Crystal, Space group, Method, Result
K2TaO4H, Cm, HSE06, calculated smallest direct gap 4.53 eV; calculated band gap including spin-orbit coupling 3.82 eV
YGeSbO6, R3, HSE06, calculated smallest direct gap 5.56 eV; ρ 5.37 g/cm³; decomposition energy (negative if stable) 59 meV atom⁻¹
AlNaSi2S6, P3_2, r2SCAN, calculated smallest direct gap 3.96 eV
HgSCNCl, Pnma, HSE06, calculated smallest direct gap 3.55 eV